First-principles data

DFT (PBEsol) gives Sn2Sb2Te5 (P-1) an average DOS within approximately ±0.4 eV of the Fermi level of 0.271 states/eV per atom and a relative energy vs. Cm ordering of 1.463 meV atom⁻¹.